With HSE06, we obtain for NaMgSb (P4/nmm) a magnetic moment of 0.00 μB per atom.
With r2SCAN, we obtain for Li₂CdGeO₄ (I4̄2m) a magnetic moment of 0.00 μB per atom.
Calculations on HgIn₂Se₄ (I4̄) (carriers: holes) with a calculation of masses (PBEsol's bands fitted to HSE06's, with spin-orbit coupling) yield an assured complexity factor of the holes in HSE06 of 0.7 and a least vertical distance from the holes' band to the next, near its edge, in HSE06 of 0.08 eV.
With r2SCAN+rVV10, we obtain for TlI₃ (C2/m) a formation energy of -0.34 eV per atom.
With r2SCAN, we obtain for TlF (Pmmn) an electronic permittivity by r2SCAN of 4.32.
With r2SCAN+rVV10, we obtain for Cs₂AgInCl₆ double perovskite a density of 4.11 g/cm³, an energy above competing phases of -20 meV/atom and a cohesive energy of 3.28 eV/atom.
Experimentally, AlP (F-43m) has an electronic permittivity of 7.54. With r2SCAN, we obtain for zinc blende AlP (F4̄3m) an electronic permittivity of 7.33, a lowest optical vibration at Γ of 439 cm⁻¹ and a highest vibration at Γ, with the longitudinal shift of 500 cm⁻¹.
With r2SCAN+rVV10 with independent particles and HSE06's gap, we obtain for LaOBr₂ (C2/m) an electronic permittivity by independent particles of 4.53, a Abbe number of 15.7, a limiting solar efficiency of a film 500 nm thick of 1.5 % and an absorption coefficient at 589 nm of 0.00 per μm.
With a calculation of effective masses (r2SCAN on HSE06+D3's structure, without spin-orbit coupling), we obtain for InSeCl (R3m) (remark: or more) a hole mass in the heaviest direction of 50 mₑ.
Calculations on RbBO2 (Fd-3m) with r2SCAN yield a density of 4.99 g/cm³, an energy above competing phases of 305 meV/atom and a cohesive energy of 5.29 eV/atom.
With r2SCAN+D4, we obtain for Ti₃H₄Se₈ (P1̄) a magnetic moment of 0.00 μB per atom.
With r2SCAN, we obtain for HgCd₂ (Cmmm) a magnetic moment of 0.00 μB per atom.
Calculations on Li₅Ni₃N₃ (P6̄2m) with PBE yield a volume of 11.7 Å³ per atom.
With PBE, we obtain for Rb₂Ba₄O (F4̄3m) a density of 2.55 g/cm³, an energy above competing phases of 136 meV/atom, a cohesive energy of 2.34 eV/atom and a states at Fermi level of 1.31 per eV per atom.
With r2SCAN+rVV10, we obtain for Ba₂NI (P6₃/mmc) a volume of 30.6 Å³ per atom.
Calculations on PbClF (P6̄2m) with HSE06 yield a magnetic moment of 0.00 μB per atom.
Calculations on rock-salt TiC (Fm-3m) with r2SCAN yield a depth of absorption at 30.4 nm by TDDFT of 12.4 nm, a depth of absorption at 58.4 nm by TDDFT of 5.7 nm, a reflectance at 30.4 nm by TDDFT of 1.03 % and a reflectance at 58.4 nm by TDDFT of 30.2 %.
With HSE06, we obtain for Tl2IBr (Cmcm) a calculated band gap of 2.51 eV.
With HSE06, we obtain for TiGeO4 (P21212) a calculated band gap of 3.80 eV.
With r2SCAN, we obtain for PrPtSb (P6₃mc) (remark: 4f moments left out) a magnetic moment of 0.00 μB per atom.
With r2SCAN+rVV10 with independent particles and r2SCAN+rVV10's gap, at 2000 nm, we obtain for InOCl (Pmmn) (gap: own, wavelength: 2000, thickness: 500) a refractive index at 2000 nm, if that lies below the direct gap of 1.92 and a birefringence at 2000 nm, if that lies below the direct gap of 0.110.
With HSE06, we obtain for Li₈GeO₆ (P31m) a formation energy of -1.92 eV per atom.
Calculations on YCd₄O(BO₃)₃ (Cm) with r2SCAN yield a density of 5.67 g/cm³, an energy above competing phases of 5 meV/atom and a cohesive energy of 5.32 eV/atom.
Calculations on La₂BeO₄ (P2₁/c) with r2SCAN (remark: without LO-TO splitting) yield a highest zone-center phonon of 818 cm⁻¹.
With r2SCAN+rVV10, from the optical spectrum, we obtain for NaBa₂Bi₃ (I4mm) a plasma energy of the free electrons of 4.74 eV.
With at 0 K, r2SCAN, we obtain for BaSnCl₄ (Amm2) a largest clamped Pockels coefficient r of 13.16 pm/V, a clamped n³r in the best direction of 78.5 pm/V and a largest clamped n³r over the permittivity along the field of 9.35 pm/V.
With r2SCAN+rVV10, we obtain for BaHgBO₃ (C2/m) a magnetic moment of 0.00 μB per atom.
Calculations on RbIrTe₂ (R3̄m) with r2SCAN+rVV10 yield a magnetic moment of 0.00 μB per atom.
Calculations on LuHg3 (P63/mmc) with r2SCAN+rVV10 yield a formation energy of -0.36 eV per atom.
With PET-OMAD, Reuss's bound at 300 K (on a structure that the potential relaxed and DFT didn't), we obtain for CaPb₃Te₄ (Pm3̄m) a Reuss bulk modulus at 300 K by a learned potential of 36 GPa.
With r2SCAN, we obtain for CdSc₂Se₄ (Fd3̄m) an electronic permittivity of 7.62.
Calculations on KGe₇As₈P₃ (Pmc2₁) with r2SCAN, of the electrons alone, at long wavelengths yield a refractive index of 2.798 and a birefringence of 1.092.